Computed values

- CCHCHCHC(ads) on N-precovered Ir(111) with an N areal density of 3.9 × 10^14 cm⁻², 1.03 nm² cell: r²SCAN+rVV10//rev-vdW-DF2 (remark: the same calculation in rev-vdW-DF2 missed its lab check on clean surfaces) reaction energy of formation from gaseous CH4 and gaseous H2 5.73 eV, ΔE_ads relative to the clean surface (positive = weaker adsorption) 0.96 eV
- interstitial O near the interface of SiO2 on 4H-SiC(11-20), 0.0 Å into the amorphous SiO2 from interface 1, bonded to 3 Si at charge +2, bonded to 2 Si at charge -2, Fermi level at the VBM of 4H-SiC, against O2 molecules: HISS (remark: one site in one model; includes a wider rearrangement of the stack; the defect moves or rebonds away from this site; its depth differs with its charge; not checked against measurements) ΔE_f, charge state +2 -3.63 eV, ΔE_f, charge state +1 -2.04 eV
- NH2NH adsorbed on Mo(321) precovered with 1.8 acac per nm², 1.67 nm² cell, acac: acetylacetonate: r²SCAN+rVV10//rev-vdW-DF2 (remark: the same calculation in rev-vdW-DF2 missed its lab check on clean surfaces; the layer has a lower arrangement that the search missed) reaction energy of formation from gaseous NH3 and gaseous H2 -0.19 eV
- C2H5(ads) on F-precovered Ru(0001) with an F areal density of 11.8 × 10^14 cm⁻², 1.02 nm² cell: RPBE//rev-vdW-DF2 (remark: the same calculation in rev-vdW-DF2 missed its lab check on clean surfaces; the layer rearranges into a higher form than its reference, and a lower one may exist) reaction energy of formation from gaseous CH4 and gaseous H2 2.75 eV, ΔE_ads relative to the clean surface (positive = weaker adsorption) 1.11 eV
- Al(acac)(CH3) adsorbate on Al-terminated Ni2Al3(10-11), acac: acetylacetonate: RPBE//rev-vdW-DF2 (remark: the same calculation in rev-vdW-DF2 missed its lab check) reaction energy to form it from solid aluminum and gaseous CH4, H2O and H2 4.30 eV
- adsorbed NiCl on NiSi(111) (mixed Ni/Si termination, Cl precoverage 6.9 nm⁻²), 1.16 nm² cell: optB88-vdW//rev-vdW-DF2 (remark: the same calculation in rev-vdW-DF2 missed its lab check on clean surfaces; the layer rearranges into a higher form than its reference, and a lower one may exist) formation energy relative to Ni(s), HCl(g) and H2(g) -0.85 eV, ΔE_ads relative to the clean surface (positive = weaker adsorption) 1.06 eV
- SiHCl2 adsorbed on Si-terminated tetragonal MoSi2(112) precovered with 3.6 (Cp) per nm², 1.65 nm² cell: r²SCAN+rVV10//rev-vdW-DF2 (remark: the same calculation in rev-vdW-DF2 missed its lab check on clean surfaces; the layer rearranges into a higher form than its reference, and a lower one may exist; the search may have missed a lower arrangement of the layer) formation energy taking HCl(g), SiH4(g) and H2(g) as reference states -1.61 eV
- CF2C(O)CC(CF2)O adsorbed on Al/Cu-terminated η2-CuAl(001) (axes b < c < a): rev-vdW-DF2 (remark: this method missed its lab check) formation energy ΔE_f with respect to gaseous H2O, CH4, HF and H2 8.25 eV